| compound | case | method | remark | shortest bond length O-Ge (to the surface) [Å] | longest bond length O-Ge (to the surface) [Å] | height above the adsorbate-free surface's top heavy atom [Å] |
|---|---|---|---|---|---|---|
| bare Ge(100), with buckled dimers (p(2×2)) | O atom (bonded to 3 Ge of the surface) of reacted O3 (split into O (on Ge) and O2 (on Ge)), coverage 0.78 per nm² | r²SCAN+rVV10 | other products may be lower | 1.88 | 1.95 | -2.0 |